DFT results

r²SCAN+rVV10 gives the reaction In(CH3)2* → InCH3* + CH3* (decomposition of an adsorbed fragment; the group's CH3 moves to a surface Ga atom that is three or more bonds from its site, and its In atom bonds to a surface N atom that is two bonds from its site) at two bonded surface atoms (Ga-H and N-In(CH3)2) on otherwise clean (10-10)-oriented GaN surface (periodic surface cell, 1.32 nm²) (remark: the surface rearranged as it relaxed) a bond distance of the new C-Ga bond in the product state of 1.98 angstrom and a bond distance of the new In-N bond in the product state of 2.18 angstrom.